First-principles data

Task: estimate the DFT-HSE06 result for Sn8AuCu (C222) (remark: without LO-TO splitting).
Answer: top zone-centre optical mode 151 cm⁻¹

Task: estimate the MACE-MPA-0 (machine-learned potential) result for Zr2As2O (C2/m) (remark: without LO-TO splitting).
Answer: top zone-centre optical mode 490 cm⁻¹

Task: estimate the DFT-PBEsol result for cristobalite-type BPO4 (at p = 8 GPa) (remark: without LO-TO splitting).
Answer: top zone-centre optical mode 1084 cm⁻¹

Task: estimate the DFT-PBEsol result for ZnSc2O4 (R3m) (at p = 12 GPa) (remark: without LO-TO splitting).
Answer: top zone-centre optical mode 721 cm⁻¹